Crystal, Symmetry, Case, Functional, Remark, Result
WAlO4(100) surface, Cmmm, 15.9 Å thin film, DFT-PBEsol, -, vacuum work function 7.01 eV
LaNiO6I, P312, "(11-20) surface, 5.2 Å film", HSE12s, -, E_vac − E_VBM 6.90 eV
ScCo2ZnGe2(11-20) surface, P-3m1, 4.0 Å thin film, MACE-MPA-0 (machine-learned potential), -, surface energy per unit area 1.34 J/m²
NiCuTe, F-43m, -, OFR2, doubtful: it includes the strain energy of another functional's geometry, E_f -0.08 eV per atom
Ga3Al2NP4, Cm, -, DFT-PBEsol, -, average volume per atom 18.1 Å³ per atom
Sr2SnO4, P4_2/ncm, "iron substituting for tin, on 1 of 4 sublattice sites", DFT (LDA), -, calculated HOMO-LUMO gap 0.000 eV
WRuO4, Cmmm, -, r2SCAN+rVV10, doubtful: it includes the strain energy of another functional's geometry, E_f -1.73 eV per atom
Ag3AuGeSb3, P4/mmm, -, DFT-r2SCAN, -, calculated E_g 0.00 eV
W4Mo3, C2/m, -, TM, -, DOS within ~0.4 eV of E_F 0.524 states/eV per atom
Ba6GaSb2, P31m, "neutral oxygen interstitial defect, 27 atoms per supercell", r2SCAN-L, -, DOS within ~0.4 eV of E_F 0.737 states/eV per atom
Ba2PN3(110) surface, Cmcm, 16.4 Å thin film, DFT-r2SCAN, -, surface energy per unit area 0.83 J/m²
MnCoAl2, Fm-3m, "neutral cobalt-site vacancy, 32 atoms per supercell", GAM, -, DOS within ~0.4 eV of E_F 0.731 states/eV per atom; spin polarisation near the Fermi level -51.83 %; total spin moment per cell 34.24 Bohr magnetons; highest spin magnetic moment among all atomic sites 3.482 Bohr magnetons
Ti2NbAl3(010) surface, Cmmm, 11.9 Å thin film, DFT-PBEsol, -, vacuum work function 4.04 eV
thortveitite-type In2Si2O7, -, "manganese substituting for indium, on 1 of 6 sublattice sites", LDA+U, -, total spin moment per cell 4 Bohr magnetons; highest spin magnetic moment among all atomic sites 3.845 Bohr magnetons
RhPt, R-3m, "(10-11) surface, 9.4 Å film", WC, doubtful: it includes the strain energy of another functional's geometry, surface energy per unit area 2.51 J/m²
Hf4S7Te, Pm, "bismuth substituting for tellurium, on 1 of 4 sublattice sites", mBEEF, doubtful: it includes the strain energy of another functional's geometry, energy of substitution 1.73 eV
La3Zn8In3, C2/m, "lead substituting for indium (8-fold site), on 1 of 6 sublattice sites", DFT-HSE06, -, energy of substitution 0.17 eV
TaPd, P4/nmm, "arsenic substituting for palladium, on 1 of 16 sublattice sites", DFT-PBEsol, -, DOS within ~0.4 eV of E_F 0.665 states/eV per atom
ScZr5Ru4, P4/mmm, -, DFT-PBEsol, -, bulk modulus B_0 145 GPa
Ti5Se4, I4/m, -, DFT-PBEsol, -, calculated E_g 0.00 eV
HfZr2Fe2Co7, C2, -, DFT-PBEsol, -, DOS within ~0.4 eV of E_F 1.280 states/eV per atom; spin polarisation near the Fermi level -26.42 %; highest spin magnetic moment among all atomic sites 1.786 Bohr magnetons; HfZr2Co9–HfZr2Fe9 mixing energy (R-3m endmembers as reference) 2.724 meV atom⁻¹
PbZnSe2, P63mc, -, evGW0@PBEsol, -, calculated E_g 1.19 eV
Cs2CaCdI6, -, "(10-10)-cut slab, thickness ~7 Å, Br replacing the outermost I atoms", DFT-PBEsol, -, E_vac − E_VBM 5.44 eV
Y8P4Se3, C2/m, "neutral phosphorus-site vacancy (site 3 of 3), 30 atoms per supercell", DFT (LDA), -, DOS within ~0.4 eV of E_F 0.449 states/eV per atom